Computed values

1. CuAg₅As₂S₈ (C2): hybrid DFT (HSE06) a-axis lattice constant 8.103 Å, cell length b 10.77 Å, cell length c 8.117 Å, D_calc 4.734 g cm⁻³, avg. NN distance rNN 2.311 Å, conventional unit-cell parameter β 90.06 deg
2. hcp Li (P63/mmc): hybrid DFT (HSE06) bulk modulus 13 GPa [measured: Li (phase not stated): bulk modulus 11.6 GPa (measurement temperature between 1 and 300 K)]
3. Y₃IrCuNiAl₃ (P6̄2m): DFT (r2SCAN) ΔEf -0.69 eV per atom
4. Ta₆FeAlGa (P6̄), +1% strain along the [0001] axis, no transverse cell relaxation: DFT (r2SCAN) avg. NN distance rNN 2.621 Å, smallest first-neighbour distance of iron 2.464 Å, longest Fe bond length in the first coordination shell 2.464 Å
5. FeRu3 (I4/mmm): BEEF-vdW atomic volume 13.4 Å³/atom
6. Ca₂SiS₄ (P2₁/m), in the Sr₂SiS₄ lattice: DFT (r2SCAN) average electron effective mass 0.91 m_0
7. LiAgCrO₄ (I4̄), under uniaxial strain of +1.2% in the [001] direction: GW (G0W0@HSE06) theoretical minimum direct energy gap 4.697 eV, median optical transition energy 8.408 eV
8. MgSn₂O₃ (C2/m), -1% biaxial strain parallel to (001): r2SCAN+D3(BJ) theoretical minimum direct energy gap 2.221 eV
9. TeAsI (P2₁/m), biaxially strained by +2.4% in the (100) plane, cell otherwise fixed: DFT-LDA (remark: doubtful) average electron effective mass 0.24 m_0
10. ScRhIn5 (P4/mmm): MS1 (remark: doubtful: it includes the strain energy of another functional's geometry) ΔEf -0.45 eV per atom
11. Ag₂MgSnS₄ (Ama2): DFT (r2SCAN) hole conductivity effective mass (directional harmonic mean) 0.462 m_0
12. ordered Mg₀.₅Zn₀.₅LaGe (Immm): SOGGA ΔEf -0.63 eV per atom
13. CoIr2PdGe4 (Pm): DFT (PBEsol) atomic volume 14.9 Å³/atom
14. Sc₂PtPdGa₂ (P6̄m2): HSEsol theoretical E_gap 0.00 eV
15. CoNiCu₃ (Fmm2), I4mm site ordering: DFT (r2SCAN) magnetic moment per atom 0.48 μB per atom
16. CdHgZn₄O₆ (P3m1): MS0 atomic volume 13.5 Å³/atom